With DFT (LDA), we obtain for CdSn3O4 (Amm2) (remark: doubtful: it includes the strain energy of another functional's geometry) a formation energy of -1.42 eV/atom.

Calculations on ZrAg2In (P2/m) with vdW-DF yield a formation energy of -0.04 eV/atom.